At the DFT-r2SCAN level, La2NbO4 (space group I-4m2) shows a D_calc of 6.21 g/cm^3, an energy relative to competing phases of 119 meV/atom, a cohesive energy of 6.85 eV atom⁻¹ and an electronic density of states at the Fermi level N(E_F) of 0.13 per eV per atom. According to r2SCAN+rVV10, Ti3AuSb5 (space group P-1, No. 2) has a D_calc of 8.40 g/cm^3, an energy relative to competing phases of 54 meV/atom, a cohesive energy of 4.02 eV atom⁻¹ and an electronic density of states at the Fermi level N(E_F) of 0.30 per eV per atom. At the DFT-r2SCAN level, Er2Ga3N5 (space group Pmn2_1, No. 31) (no spin) shows a D_calc of 8.14 g/cm^3. According to DFT-r2SCAN, MnCrTh2S6 (space group P21/c) has a D_calc of 6.06 g/cm^3, an energy relative to competing phases of 16 meV/atom and a cohesive energy of 5.41 eV atom⁻¹. At the DFT-r2SCAN level, TaNi9Ga2 (space group P4/mmm, No. 123) shows a D_calc of 10.34 g/cm^3, an energy relative to competing phases of -2 meV/atom, a cohesive energy of 4.95 eV atom⁻¹ and an electronic density of states at the Fermi level N(E_F) of 0.48 per eV per atom. At the DFT-r2SCAN level, CoPdGe (space group Cmcm, No. 63) shows a D_calc of 9.60 g/cm^3, an energy relative to competing phases of 95 meV/atom, a cohesive energy of 4.44 eV atom⁻¹ and an electronic density of states at the Fermi level N(E_F) of 0.21 per eV per atom. According to r2SCAN+rVV10, NaLiHgGe (space group P-1, No. 2) has a D_calc of 5.18 g/cm^3, an energy relative to competing phases of 97 meV/atom, a cohesive energy of 2.08 eV atom⁻¹ and an electronic density of states at the Fermi level N(E_F) of 0.09 per eV per atom. According to r2SCAN+rVV10, selenium monoxide (SeO) (space group C2, No. 5) has a D_calc of 4.49 g/cm^3, an energy relative to competing phases of 21 meV/atom and a cohesive energy of 3.32 eV atom⁻¹. According to DFT-r2SCAN, CsRb3Au4 (space group R-3m) has a D_calc of 5.61 g/cm^3, an energy relative to competing phases of 71 meV/atom and a cohesive energy of 2.33 eV atom⁻¹. According to DFT-r2SCAN, BaBi2SnS6 (space group C2/c) has a D_calc of 4.68 g/cm^3 and a cohesive energy of 3.61 eV atom⁻¹. According to DFT-r2SCAN, Ca2GaPN4 (space group I-4, No. 82) has a D_calc of 3.97 g/cm^3, an energy relative to competing phases of 86 meV/atom and a cohesive energy of 4.77 eV atom⁻¹. At the DFT-r2SCAN level, CaZnHf2N4 (space group P6_3mc, No. 186) shows a D_calc of 8.55 g/cm^3, an energy relative to competing phases of 25 meV/atom and a cohesive energy of 5.90 eV atom⁻¹. At the DFT-r2SCAN level, shandite-type Ni3Tl2S2 shows a D_calc of 8.93 g/cm^3, an energy relative to competing phases of 0 meV/atom, a cohesive energy of 3.77 eV atom⁻¹ and an electronic density of states at the Fermi level N(E_F) of 0.55 per eV per atom. At the r2SCAN+U level, Mg2Mn2VO5 (space group Immm, No. 71) shows a D_calc of 4.74 g/cm^3 and an energy relative to competing phases of 42 meV/atom. According to DFT-r2SCAN, Nb5CuB3 (space group Pmc2_1, No. 26) has a D_calc of 7.99 g/cm^3, an energy relative to competing phases of 34 meV/atom, a cohesive energy of 6.63 eV atom⁻¹ and an electronic density of states at the Fermi level N(E_F) of 0.31 per eV per atom. According to DFT-r2SCAN, Co19NiAl15 (space group I4, No. 79) has a D_calc of 6.57 g/cm^3, a cohesive energy of 4.66 eV atom⁻¹ and an electronic density of states at the Fermi level N(E_F) of 0.405 per eV per atom.